At the DFT (LDA) level, wurtzite-type AlN with zinc substituted on 16.7% and hafnium on 16.7% of the cation sites ((0001) film at -1% biaxial strain, one quasi-random Al32Zn8Hf8N48 cell) (remark: the same calculation in r2SCAN+rVV10 missed its lab check) shows a high-frequency relative permittivity ε_∞ perpendicular to c of 5.47 and an ε_∞ parallel to c of 5.73. According to DFT (r2SCAN), wurtzite AlN with Zn on 16.7% of the cation sites and Ti on 16.7% of the cation sites ((0001) film at -2% biaxial strain, one quasi-random Al32Zn8Ti8N48 cell) (remark: the same calculation in r2SCAN+rVV10 missed its lab check) has a high-frequency relative permittivity ε_∞ perpendicular to c of 5.26 and an ε_∞ parallel to c of 5.55. At the DFT-PBEsol level, wurtzite AlN with Y on 8.33% of the cation sites ((0001) film at 0% biaxial strain, one quasi-random Al44Y4N48 cell) (remark: the same calculation in r2SCAN+rVV10 missed its lab check) shows a high-frequency relative permittivity ε_∞ perpendicular to c of 4.85 and an ε_∞ parallel to c of 5.05. According to DFT (r2SCAN), wurtzite-type AlN with magnesium substituted on 8.33% and titanium on 8.33% of the cation sites ((0001) film at +2% biaxial strain, one quasi-random Al40Mg4Ti4N48 cell) (remark: the same calculation in r2SCAN+rVV10 missed its lab check) has a high-frequency relative permittivity ε_∞ perpendicular to c of 4.62 and an ε_∞ parallel to c of 4.93.